DFT results

compound, case, method, remark, ¹⁷O quadrupole coupling C_Q (eQV_zz/h) [MHz]
InGaZnO4 quenched into the amorphous state at 270 K ps⁻¹, "O atom (bonded to 2 In and 1 Zn; 3.89 Å from the defect) at interstitial H (charge +1; as a hydroxyl; nearest metals Zn at 2.2 Å, Ga at 2.4 Å, Zn at 2.6 Å, Zn at 2.7 Å and In at 2.7 Å)", HSE06 on r2SCAN geometries, such values missed their lab check; a learned potential made the glass, 4.93